DFT results

When TaCp(CO)4 adsorbed on N-terminated ε-TaN(10-11) is calculated with rev-vdW-DF2, the longest C-O bond length within the adsorbate is 1.38 Å.